DFT results

compound & symmetry & case & functional & result \\
\hline
Co$_5$Gd & No. 191 & ε = -4.5% along [0001], all other strain components zero & PBE & density of states within about 0.2 eV of the Fermi level 1.671 states/eV per atom; spin polarisation near the Fermi level -74.44 %; largest spin moment on one atom 6.639 μB; energy relative to the unstrained cell 24.87 meV/atom; uniaxial stress, positive in tension -13.21 GPa \\
Bi$_2$MnSe$_2$Te$_2$ & No. 160 & (0001)-plane biaxial strain: -1% & PBE+D3(BJ) & largest spin moment on one atom 4.197 μB; energy relative to the unstrained cell 1.452 meV/atom; mean in-plane stress, positive in tension -0.797 GPa \\
In$_3$PAsSb & No. 44 & - & PBE+D3 & volume 30.4 Å³ per atom \\
ZrTiN$_2$ & No. 187 & - & PBE & volume 11.0 Å³ per atom \\